First-principles data

Experiment gives CaAl2O4 (P21/c) a density of 2.98 g/cm³ (printed as relative density). We ran HSEsol on monoclinic CaAl2O4 (P21/c) and found that its theoretical smallest valence-to-conduction band separation at the same k-point is 6.30 eV, its mass per unit volume is 3.06 g cm⁻³ and its energy relative to competing phases is 40 meV per atom.
We ran HSE06+D3 on anti-K2NiF4-type Ca4P2O and found that its theoretical smallest valence-to-conduction band separation at the same k-point is 2.24 eV, its mass per unit volume is 2.74 g cm⁻³ and its energy relative to competing phases is -46 meV per atom.
When rhombohedral Ag4CuBr5 (R3m) is calculated with HSE, the theoretical smallest valence-to-conduction band separation at the same k-point is 2.00 eV.
When monoclinic Ca2HoTaO6 (P21/c) is calculated with HSE (remark: 4f levels left out), the theoretical smallest valence-to-conduction band separation at the same k-point is 5.73 eV and the theoretical energy gap including spin-orbit interaction is 5.62 eV.
We ran HSE on Cs2SnBr6 (Fm-3m) and found that its theoretical smallest valence-to-conduction band separation at the same k-point is 2.71 eV, its mass per unit volume is 4.14 g cm⁻³ and its energy relative to competing phases is -59 meV per atom.
When Sn5Se4 (P21/c) is calculated with HSE, the theoretical smallest valence-to-conduction band separation at the same k-point is 0.76 eV.
Experimentally, ZnGa2O4 (Fd-3m) has a density of 6.08 g/cm³ (spinel, X-ray density). We ran HSE on spinel ZnGa2O4 and found that its theoretical smallest valence-to-conduction band separation at the same k-point is 4.60 eV, its theoretical energy gap including spin-orbit interaction is 4.38 eV, its mass per unit volume is 6.17 g cm⁻³ and its energy relative to competing phases is -51 meV per atom.
Experiment gives BiAsO4 (I41/a) a density of 7.64 g/cm³ (tetrarooseveltite, scheelite type, from X-ray cell). When scheelite-type BiAsO4 is calculated with HSE, the theoretical smallest valence-to-conduction band separation at the same k-point is 4.58 eV, the mass per unit volume is 7.62 g cm⁻³ and the energy relative to competing phases is 17 meV per atom.
When LuMoO4 (P-1) is calculated with HSE, the theoretical smallest valence-to-conduction band separation at the same k-point is 2.02 eV.
We ran HSE on monoclinic CuAuIn2Te2Se2 (C2) and found that its theoretical smallest valence-to-conduction band separation at the same k-point is 0.32 eV.
We ran PBE0 on ScGaO3 (C2/m) and found that its theoretical smallest valence-to-conduction band separation at the same k-point is 6.06 eV, its mass per unit volume is 4.59 g cm⁻³ and its energy relative to competing phases is -10 meV per atom.
We ran HSE on monoclinic BaZn2(AsO4)2 (P21/c) and found that its theoretical smallest valence-to-conduction band separation at the same k-point is 5.20 eV, its mass per unit volume is 4.30 g cm⁻³ and its energy relative to competing phases is -45 meV per atom.